Calculated properties

Crystal  Space group  measured  Method  ΔHf [eV atom⁻¹]
NaLi₃F₄  Pm3̄m, cubic  -  r2SCAN  -3.0
Pt2SnSb  Pmmn  -  r2SCAN  -0.5
LiMgTiTaO₆  R3, rhombohedral  -  r2SCAN  -3.1
hexagonal TaB₂  -  formation enthalpy -209.2 kJ/mol, or -0.72274 eV/atom (298 K)  r2SCAN  -0.7
NaCu₃Hf₂O₆  C2/m, monoclinic  -  optB86b-vdW  -2.2
Pt₂SbTe₃  R3̄, rhombohedral  -  r2SCAN  -0.3
KH₂S₃  P1̄, triclinic  -  r2SCAN+rVV10  -0.5
PbVO₃(OH)  P1̄, triclinic  -  r2SCAN+rVV10  -1.9
Zr2Si2SbTe  P4/nmm  -  r2SCAN  -0.8
YMgSn  I4/mmm, tetragonal  -  r2SCAN  -0.7
Hf₂Ga₂N  P6₃/mmc, hexagonal  -  r2SCAN  -0.9
Li₂CdSe₂  P4₂/nmc, tetragonal  -  r2SCAN+rVV10  -1.1